crystal & symmetry & system & theory & ionization energy [eV] \\
\hline
RbNaSe & P4/nmm, #129 & (100) face, t_film = 9.6 Å & PBEsol+D3(BJ) & 3.62 \\
SnGeO3 & P21/c, #14 & nanosheet, 2 monolayers & vdW-DF3-opt2 & 6.11 \\
alpha-vanadium(V) oxide & Pmmn, #59 & (100) face, t_film = 3.5 Å & HISS & 9.54 \\
InGa2Sb3 & Cmc21 & (110) surface, 4.3 Å film & GGA-PBEsol & 5.12 \\
LaY2ScO6 & Cm & (010) surface, 7.4 Å film & r²SCAN & 4.61 \\
Pd3V2S8 & P-3m1, #164 & nanosheet, 3 monolayers & vdW-DF & 6.72 \\
Ga5As4Sb & I-4m2 & (100) surface, 8.1 Å film & r²SCAN & 4.91 \\
Pb4SnSe4Te & Cm & (010) surface, 8.7 Å film & GGA-PBEsol & 4.59 \\